[mBJ] Ba3Sr3S2Se4 (Cm): theoretical band gap = 3.07 eV
[hybrid DFT (HSE06)] Be3Cd2Zn2Te7 (R3m): theoretical band gap = 2.19 eV
[DFT (r2SCAN)] defect chalcopyrite ZnGa2Te4: theoretical band gap = 1.49 eV [expt.: band gap = 1.35 eV (defect chalcopyrite, 298 K)]
[hybrid DFT (HSE06)] TiLi2 (P6/mmm): theoretical band gap = 0.00 eV